Computed values

formula; case; method; remark; ¹⁷O NMR quadrupolar coupling parameter C_Q [MHz]; asymmetry parameter of the nuclear quadrupole interaction
amorphous InGaZnO4; "O atom (bonded to 3 In; 1.83 Å from the defect) at interstitial H (charge -1; as a hydroxyl; nearest metals Ga at 2.5 Å, In at 2.7 Å, In at 2.9 Å, In at 2.9 Å and Zn at 3.0 Å)"; r2SCAN; "such values missed their lab check; a learned potential made the glass; it may ionize in a larger cell; metals trap two of the electrons, and in HSE06 such forms are almost never as stable as charge +1; includes a lasting rearrangement of the glass"; 3.82; 0.43